Cu3 Ga2 O6 Sc1 (space group P-3m1) / evGW0@r2SCAN / computed band gap: 2.55 eV
1T-VTe2 (space group P-3m1) / HSE06+D3(BJ) / mean density of states in a window of roughly ±0.4 eV centred on E_F: 0.380 states/eV per atom / degree of spin polarisation around E_F: 38.76 % / largest single-site spin moment (m_max): 1.841 μB
Pb2MgS2Se (space group P-3m1) / PET-OMAD-S (machine-learned potential) (remark: without LO-TO splitting) / maximum zone-center phonon frequency (no LO-TO splitting): 242 cm⁻¹
Pd3 Zn1 (space group I4/mmm) / PET-OMAD-S (machine-learned potential) (remark: without LO-TO splitting) / maximum zone-center phonon frequency (no LO-TO splitting): 221 cm⁻¹
Cu3 Te2 (space group P4mm) / SCAN / E_f: -0.06 eV per atom
Ag1 In1 Sb1 (space group Fmmm) / r²SCAN (remark: doubtful: it relaxed to a cell whose proportions differ from the given one's by over 8%; without LO-TO splitting) / maximum zone-center phonon frequency (no LO-TO splitting): 132 cm⁻¹
Nb1 Ni2 Ti1 Zn2 (space group P-3m1), at 5 GPa / rVV10 / computed band gap: 0.00 eV
Mg3 O8 Sb2 (space group R-3m) / PET-OMAD-S+D3(BJ) (machine-learned potential) (remark: without LO-TO splitting) / maximum zone-center phonon frequency (no LO-TO splitting): 762 cm⁻¹
Ca1 Mn1 Sn1 (space group P4/nmm), on the lattice of CaRhSn / PBEsol+DMFT / largest long-lived d-shell local moment in the paramagnetic state: 3.566 μB / maximum instantaneous local moment of a d shell: 3.691 μB
La1 Mn1 O6 Sb1 (space group P312), -3% biaxial strain in the (10-10) plane / PBEsol (remark: without LO-TO splitting) / maximum zone-center phonon frequency (no LO-TO splitting): 693 cm⁻¹
H2 K1 N1 (space group P21/m) / r²SCAN / ε(0): 11.4
orthorhombic BaSi2, +1.6% biaxial strain in the (010) plane / PBEsol (remark: doubtful) / one-third of the trace of the high-frequency dielectric tensor: 13.39 / isotropically averaged refractive index n(λ → ∞): 3.660
Cr1 F6 Zn1 (space group R-3), +2.4% uniaxial strain along [0001] / HISS / magnetization M: 0.25 μB/atom
In2 N5 Sc2 Y1 (space group R-3m) / r²SCAN / CBM effective mass: 0.62 m_e
Br3 Cs1 Sr1 (space group Pnma) / PBEsol / softest optical mode frequency at q = 0 (negative if unstable): 19.52 cm⁻¹
Au1 La1 O2 (space group R-3m) / DSH / computed minimum vertical band gap: 4.991 eV